* La₁₁Y₅O₂₄ (C2, monoclinic): r2SCAN shifted to the HSE06 gap onset of direct absorption at 1 per μm 4.99 eV, computed onset above band gap 0.38 eV, onset of direct absorption at 10 per μm 5.76 eV, direct absorption at 589 nm 0.00 per μm, efficiency of an ideal solar cell 0.5 μm thick by direct absorption 0.0 %
* Ca3Al2TiO8 (P21): r2SCAN shifted to the HSE06 gap onset of direct absorption at 1 per μm 5.07 eV, computed onset above band gap 0.28 eV, onset of direct absorption at 10 per μm 5.36 eV, direct absorption at 589 nm 0.00 per μm, efficiency of an ideal solar cell 0.5 μm thick by direct absorption 0.0 %
* Ba₂SrNpO₆ (P2₁/c, monoclinic): r2SCAN shifted to the HSE06 gap onset of direct absorption at 1 per μm 5.26 eV, computed onset above band gap 0.89 eV, onset of direct absorption at 10 per μm 5.40 eV, direct absorption at 589 nm 0.00 per μm, efficiency of an ideal solar cell 0.5 μm thick by direct absorption 0.0 %
* tetragonal spinel LiZnNbO4 (P4322): r2SCAN shifted to the HSE06 gap onset of direct absorption at 1 per μm 4.75 eV, computed onset above band gap 0.17 eV, onset of direct absorption at 10 per μm 5.50 eV, direct absorption at 589 nm 0.00 per μm, efficiency of an ideal solar cell 0.5 μm thick by direct absorption 0.0 %
* Cs₃KZn₂H₈ (P3̄m1, trigonal): r2SCAN shifted to the HSE06 gap onset of direct absorption at 1 per μm 5.02 eV, computed onset above band gap 0.28 eV, onset of direct absorption at 10 per μm 5.25 eV, direct absorption at 589 nm 0.00 per μm, efficiency of an ideal solar cell 0.5 μm thick by direct absorption 0.0 %
* AuCl (P4₂/ncm, tetragonal): r2SCAN+rVV10 shifted to the HSE06 gap onset of direct absorption at 1 per μm 3.26 eV, computed onset above band gap 0.34 eV, onset of direct absorption at 10 per μm 3.92 eV, direct absorption at 589 nm 0.00 per μm, efficiency of an ideal solar cell 0.5 μm thick by direct absorption 3.2 %
* FeVSbO6 (P42nm): r2SCAN+U shifted to the HSE06 gap onset of direct absorption at 1 per μm 3.24 eV, computed onset above band gap 0.14 eV, onset of direct absorption at 10 per μm 3.73 eV, direct absorption at 589 nm 0.00 per μm, efficiency of an ideal solar cell 0.5 μm thick by direct absorption 2.3 %
* C₁₃H₁₆O₄S (P2₁, monoclinic): r2SCAN+rVV10 shifted to the HSE06 gap onset of direct absorption at 1 per μm 4.83 eV, computed onset above band gap 0.04 eV, onset of direct absorption at 10 per μm 4.85 eV, direct absorption at 589 nm 0.00 per μm, efficiency of an ideal solar cell 0.5 μm thick by direct absorption 0.0 %
* C₂₄H₂₈Nd₂O₂₆ (P1̄, triclinic): r2SCAN+rVV10 shifted to the HSE06 gap (remark: 4f levels left out) onset of direct absorption at 1 per μm 2.91 eV, computed onset above band gap 0.01 eV, onset of direct absorption at 10 per μm 3.03 eV, direct absorption at 589 nm 0.00 per μm, efficiency of an ideal solar cell 0.5 μm thick by direct absorption 5.5 %
* TlInF₆ (P3̄1c, trigonal): r2SCAN shifted to the HSE06 gap onset of direct absorption at 1 per μm 5.14 eV, computed onset above band gap 0.47 eV, onset of direct absorption at 10 per μm 5.80 eV, direct absorption at 589 nm 0.00 per μm, efficiency of an ideal solar cell 0.5 μm thick by direct absorption 0.0 %
* Ta9O21(AsO4) (I-4): r2SCAN shifted to the HSE06 gap onset of direct absorption at 1 per μm 4.91 eV, computed onset above band gap 0.54 eV, onset of direct absorption at 10 per μm 5.24 eV, direct absorption at 589 nm 0.00 per μm, efficiency of an ideal solar cell 0.5 μm thick by direct absorption 0.0 %
* SrGe₂B₂O₈ (Pnma, orthorhombic): r2SCAN shifted to the HSE06 gap onset of direct absorption at 1 per μm 6.56 eV, computed onset above band gap 0.63 eV, onset of direct absorption at 10 per μm 7.10 eV, direct absorption at 589 nm 0.00 per μm, efficiency of an ideal solar cell 0.5 μm thick by direct absorption 0.0 %